Ba2CuS3 (P-6, no. 174), 1.5 GPa / DFT (PBEsol) / magnetic moment 0.00 μ_B/atom